Computed values

vdW-DF-C09 predicts that the (11-20) surface of MgLa2HfO6 (R-3) (8.6 Å film) (remark: doubtful: it includes the strain energy of another functional's geometry) has a surface energy σ of 1.49 J/m2.
GGA-PBEsol predicts that the cubic FeRuZrSc (110) surface (F-43m) (slab thickness = 4.5 Å) has a surface energy σ of 2.04 J/m2.